1. bismuth tantalate (space group Pnna): r2SCAN meta-GGA density 9.06 g/cm³, energy above competing phases -32 meV/atom, cohesive energy 6.03 eV/atom [expt.: BiTaO4 (phase not stated): density 9.149 g/cm³ (from XRD lattice parameters)]
2. CsNb12C6O6 (space group P-31m): r2SCAN meta-GGA density 6.25 g/cm³, cohesive energy 7.07 eV/atom, states at Fermi level 0.224 per eV per atom
3. GeAs2O5 (space group P2_1): r2SCAN meta-GGA density 3.73 g/cm³, cohesive energy 4.39 eV/atom
4. KNaCuSi4O10 (space group P-1): r2SCAN meta-GGA density 2.90 g/cm³, energy above competing phases 1 meV/atom, cohesive energy 5.72 eV/atom [expt.: density 2.85 g/cm³ (litidionite, calculated from X-ray cell)]
5. K3In2AlTe6 (space group I4/mcm): r²SCAN+rVV10 density 4.74 g/cm³, energy above competing phases 3 meV/atom, cohesive energy 3.14 eV/atom
6. CuMo3Te6 (space group P3m1): r²SCAN+rVV10 density 7.66 g/cm³, energy above competing phases 156 meV/atom, cohesive energy 3.84 eV/atom, states at Fermi level 0.37 per eV per atom
7. Ir6ZnGa4Al (space group Immm): r2SCAN meta-GGA density 15.44 g/cm³, energy above competing phases 1 meV/atom, cohesive energy 5.48 eV/atom, states at Fermi level 0.13 per eV per atom
8. La4Y26HgN30 (space group Pmmm): r2SCAN meta-GGA density 5.92 g/cm³, energy above competing phases 33 meV/atom, cohesive energy 6.21 eV/atom, states at Fermi level 0.07 per eV per atom
9. Pt3SnBi2 (space group P63/mmc): r²SCAN+rVV10 density 14.23 g/cm³, energy above competing phases 27 meV/atom, cohesive energy 4.85 eV/atom, states at Fermi level 0.41 per eV per atom
10. Sn9O14 (space group P2/c): r²SCAN+rVV10 density 6.63 g/cm³, energy above competing phases 37 meV/atom, cohesive energy 4.84 eV/atom
11. NiIr11PtCdSn12Bi2 (space group P3m1): r2SCAN meta-GGA density 12.63 g/cm³, energy above competing phases 40 meV/atom, cohesive energy 4.98 eV/atom, states at Fermi level 0.42 per eV per atom
12. Pt2ZnAl (space group P4/mmm): r²SCAN+rVV10 density 14.22 g/cm³, energy above competing phases 39 meV/atom, cohesive energy 5.25 eV/atom, states at Fermi level 0.21 per eV per atom